monoclinic barium titanium vanadium oxide (Ba3Ti2VO9) in No. 12 was studied in r2SCAN+U, where its elastic shear modulus equals 111 GPa, its Young's modulus of elasticity equals 269 GPa, its Poisson's ratio ν equals 0.21, its calculated density equals 6.12 g/cm^3, its incompressibility K equals 155 GPa and its universal elastic anisotropy index equals 0.13. Within DFT (r2SCAN), monoclinic indium aluminum phosphide (InAl2P3) in No. 9 is found to have an elastic shear modulus of 45.2 GPa, a Young's modulus of elasticity of 115 GPa, a Poisson's ratio ν of 0.27, a calculated density of 3.28 g/cm^3, an incompressibility K of 82.7 GPa and a universal elastic anisotropy index of 0.55. Within DFT (r2SCAN), tetragonal ordered Sn2Sb0.5As2.5 in No. 139 is found to have an elastic shear modulus of 40.7 GPa, a Young's modulus of elasticity of 103 GPa, a Poisson's ratio ν of 0.26, a calculated density of 6.74 g/cm^3, an incompressibility K of 71.9 GPa and a universal elastic anisotropy index of 0.86. Within DFT (r2SCAN), Pd5CuSb in P4/mmm is found to have an elastic shear modulus of 45.1 GPa, a Young's modulus of elasticity of 123 GPa, a Poisson's ratio ν of 0.37, a calculated density of 10.5 g/cm^3, an incompressibility K of 153 GPa and a universal elastic anisotropy index of 1.7. When B6H10 (orthorhombic) is measured, the density is 0.86 g/cm³ (solid, below its melting point). Within r2SCAN+rVV10, orthorhombic B6H10 in No. 36 is found to have an elastic shear modulus of 4.0 GPa, a Young's modulus of elasticity of 10.4 GPa, a Poisson's ratio ν of 0.28, a calculated density of 0.89 g/cm^3, an incompressibility K of 8.0 GPa and a universal elastic anisotropy index of 0.54. Sr6SnO8 in Fm-3m was studied in DFT (r2SCAN), where its elastic shear modulus equals 55.5 GPa, its Young's modulus of elasticity equals 139 GPa, its Poisson's ratio ν equals 0.25, its calculated density equals 4.93 g/cm^3, its incompressibility K equals 92.5 GPa and its universal elastic anisotropy index equals 0.04. Within DFT (r2SCAN), tetragonal strontium iridium palladium germanide (Sr2Ir3PdGe4) in No. 115 is found to have an elastic shear modulus of 27.5 GPa, a Young's modulus of elasticity of 77.0 GPa, a Poisson's ratio ν of 0.40, a calculated density of 10 g/cm^3, an incompressibility K of 125 GPa and a universal elastic anisotropy index of 2.5. tetragonal NbPd3Pt4 intermetallic in No. 139 was studied in DFT (r2SCAN), where its elastic shear modulus equals 85.4 GPa, its Young's modulus of elasticity equals 228 GPa, its Poisson's ratio ν equals 0.34, its calculated density equals 16.1 g/cm^3, its incompressibility K equals 231 GPa and its universal elastic anisotropy index equals 0.38. Within DFT (r2SCAN), orthorhombic PtAu2Zn4 intermetallic in No. 65 is found to have an elastic shear modulus of 35.6 GPa, a Young's modulus of elasticity of 97.9 GPa, a Poisson's ratio ν of 0.37, a calculated density of 12.4 g/cm^3, an incompressibility K of 128 GPa and a universal elastic anisotropy index of 1.5. trigonal PbPtTeO6 in No. 163 was studied in DFT (r2SCAN), where its elastic shear modulus equals 45.8 GPa, its Young's modulus of elasticity equals 121 GPa, its Poisson's ratio ν equals 0.32, its calculated density equals 8.02 g/cm^3, its incompressibility K equals 100 GPa and its universal elastic anisotropy index equals 0.74. cubic DyRuGa3 intermetallic in No. 221 was studied in DFT (r2SCAN), where its elastic shear modulus equals 66.4 GPa, its Young's modulus of elasticity equals 169 GPa, its Poisson's ratio ν equals 0.27, its calculated density equals 9.09 g/cm^3, its incompressibility K equals 123 GPa and its universal elastic anisotropy index equals 0.45. Within DFT (r2SCAN), monoclinic yttrium palladium germanide (Y2Pd3Ge2) in No. 12 is found to have an elastic shear modulus of 45.6 GPa, a Young's modulus of elasticity of 121 GPa, a Poisson's ratio ν of 0.33, a calculated density of 8.14 g/cm^3, an incompressibility K of 118 GPa and a universal elastic anisotropy index of 0.96. tetragonal LaMgGeF in No. 129 was studied in DFT (r2SCAN), where its elastic shear modulus equals 49.0 GPa, its Young's modulus of elasticity equals 121 GPa, its Poisson's ratio ν equals 0.23, its calculated density equals 5.26 g/cm^3, its incompressibility K equals 75.0 GPa and its universal elastic anisotropy index equals 0.33. Within DFT (r2SCAN), cubic ZrNiCuGa intermetallic in No. 216 is found to have an elastic shear modulus of 46.0 GPa, a Young's modulus of elasticity of 126 GPa, a Poisson's ratio ν of 0.37, a calculated density of 8.22 g/cm^3, an incompressibility K of 156 GPa and a universal elastic anisotropy index of 0.72. tetragonal TlSb4F13 in No. 82 was studied in DFT (r2SCAN), where its elastic shear modulus equals 9.3 GPa, its Young's modulus of elasticity equals 24.4 GPa, its Poisson's ratio ν equals 0.32, its calculated density equals 5.20 g/cm^3, its incompressibility K equals 21.4 GPa and its universal elastic anisotropy index equals 1.3. tetragonal Dy5Au2Bi intermetallic in No. 140 was studied in DFT (r2SCAN), where its elastic shear modulus equals 26.5 GPa, its Young's modulus of elasticity equals 70.2 GPa, its Poisson's ratio ν equals 0.33, its calculated density equals 11 g/cm^3, its incompressibility K equals 67.2 GPa and its universal elastic anisotropy index equals 0.68. Within DFT (r2SCAN), tetragonal V2WZn intermetallic in No. 123 is found to have an elastic shear modulus of 102 GPa, a Young's modulus of elasticity of 255 GPa, a Poisson's ratio ν of 0.25, a calculated density of 10.2 g/cm^3, an incompressibility K of 164 GPa and a universal elastic anisotropy index of 0.22. hexagonal Y6MnSn2 intermetallic in No. 189 was studied in DFT (r2SCAN), where its elastic shear modulus equals 35.8 GPa, its Young's modulus of elasticity equals 88.8 GPa, its Poisson's ratio ν equals 0.24, its calculated density equals 5.32 g/cm^3, its incompressibility K equals 56.0 GPa and its universal elastic anisotropy index equals 0.72. Ba2Cu(PO4)2 in C2/m was studied in DFT (r2SCAN), where its elastic shear modulus equals 27.0 GPa, its Young's modulus of elasticity equals 71.5 GPa, its Poisson's ratio ν equals 0.32, its calculated density equals 4.21 g/cm^3, its incompressibility K equals 65.7 GPa and its universal elastic anisotropy index equals 1.6. Within DFT (r2SCAN), cubic strontium iridium oxide (Sr4Ir6O19) in No. 197 is found to have an elastic shear modulus of 37.0 GPa, a Young's modulus of elasticity of 100 GPa, a Poisson's ratio ν of 0.35, a calculated density of 7.53 g/cm^3, an incompressibility K of 112 GPa and a universal elastic anisotropy index of 2.2. orthorhombic ordered CaGe0.5Si0.5 in No. 38 was studied in DFT (r2SCAN), where its elastic shear modulus equals 40.1 GPa, its Young's modulus of elasticity equals 96.5 GPa, its Poisson's ratio ν equals 0.20, its calculated density equals 3.11 g/cm^3, its incompressibility K equals 54.2 GPa and its universal elastic anisotropy index equals 0.11. monoclinic Mg3Ag4Ga2 intermetallic in No. 12 was studied in DFT (r2SCAN), where its elastic shear modulus equals 21.7 GPa, its Young's modulus of elasticity equals 59.1 GPa, its Poisson's ratio ν equals 0.36, its calculated density equals 6.64 g/cm^3, its incompressibility K equals 71.3 GPa and its universal elastic anisotropy index equals 11. monoclinic Y2CoZn3 intermetallic in No. 8 was studied in DFT (r2SCAN), where its elastic shear modulus equals 31.1 GPa, its Young's modulus of elasticity equals 81.3 GPa, its Poisson's ratio ν equals 0.31, its calculated density equals 6.27 g/cm^3, its incompressibility K equals 70.1 GPa and its universal elastic anisotropy index equals 0.19. Experiment gives Sr2GdCu2RuO8 (tetragonal Gd-1212, P4/mmm) a bulk modulus of 147 GPa (powder, 298 K, Birch-Murnaghan fit to 32 GPa, B0' = 8.5, synchrotron XRD). Within DFT (r2SCAN), Ru-1212 (Sr2GdCu2RuO8) in No. 127 is found to have an elastic shear modulus of 74.9 GPa, a Young's modulus of elasticity of 192 GPa, a Poisson's ratio ν of 0.28, a calculated density of 6.74 g/cm^3, an incompressibility K of 145 GPa and a universal elastic anisotropy index of 0.57. Sr2Rh4ZnSb3 in P-4m2 was studied in DFT (r2SCAN), where its elastic shear modulus equals 28.4 GPa, its Young's modulus of elasticity equals 78.1 GPa, its Poisson's ratio ν equals 0.38, its calculated density equals 7.99 g/cm^3, its incompressibility K equals 104 GPa and its universal elastic anisotropy index equals 0.87. MoZn6 in Fm-3m was studied in DFT (r2SCAN), where its elastic shear modulus equals 51.8 GPa, its Young's modulus of elasticity equals 134 GPa, its Poisson's ratio ν equals 0.29, its calculated density equals 7.33 g/cm^3, its incompressibility K equals 109 GPa and its universal elastic anisotropy index equals 1.2. tetragonal La5Ga2Bi intermetallic in No. 140 was studied in DFT (r2SCAN), where its elastic shear modulus equals 22.1 GPa, its Young's modulus of elasticity equals 56.4 GPa, its Poisson's ratio ν equals 0.27, its calculated density equals 6.80 g/cm^3, its incompressibility K equals 41.6 GPa and its universal elastic anisotropy index equals 0.42. tetragonal LaScZn2 intermetallic in No. 123 was studied in DFT (r2SCAN), where its elastic shear modulus equals 27.9 GPa, its Young's modulus of elasticity equals 72.8 GPa, its Poisson's ratio ν equals 0.31, its calculated density equals 5.90 g/cm^3, its incompressibility K equals 62.0 GPa and its universal elastic anisotropy index equals 2.1. Within r2SCAN+rVV10, orthorhombic strontium bismuth arsenide (Sr3BiAs) in No. 59 is found to have an elastic shear modulus of 21.5 GPa, a Young's modulus of elasticity of 53.5 GPa, a Poisson's ratio ν of 0.24, a calculated density of 5.06 g/cm^3, an incompressibility K of 34.3 GPa and a universal elastic anisotropy index of 0.31. Within DFT (r2SCAN), cubic ordered Zr0.5Ti0.5Co in No. 225 is found to have an elastic shear modulus of 69.9 GPa, a Young's modulus of elasticity of 180 GPa, a Poisson's ratio ν of 0.29, a calculated density of 7.12 g/cm^3, an incompressibility K of 142 GPa and a universal elastic anisotropy index of 0.02. monoclinic Ca2Cu3Ga2 intermetallic in No. 12 was studied in DFT (r2SCAN), where its elastic shear modulus equals 28.0 GPa, its Young's modulus of elasticity equals 73.0 GPa, its Poisson's ratio ν equals 0.30, its calculated density equals 5.14 g/cm^3, its incompressibility K equals 60.5 GPa and its universal elastic anisotropy index equals 1.9. rhombohedral Sr2RhZn intermetallic in No. 160 was studied in r2SCAN+rVV10, where its elastic shear modulus equals 10.7 GPa, its Young's modulus of elasticity equals 28.4 GPa, its Poisson's ratio ν equals 0.33, its calculated density equals 4.48 g/cm^3, its incompressibility K equals 24.4 GPa and its universal elastic anisotropy index equals 2.7.